Task: estimate the HSE06 result for O_i near the Al2O3/In0.5Ga0.5As(001) interface with As termination (8.6 Å into the In0.5Ga0.5As from interface 1, the upper As-terminated (001) face of In0.5Ga0.5As against Al2O3, bonded to 1 As + 1 Ga at charge 0, bonded to 2 Ga + 2 In at charge -2) (remark: one site in one model; shallow levels aren't counted).
Answer: thermodynamically stable charge state for all Fermi levels in the In0.5Ga0.5As gap 0.00 e